VFe2Ru in F-43m by DFT-r2SCAN => local magnetic moment on V -0.96 Bohr magnetons, local magnetic moment on Ru 0.78 Bohr magnetons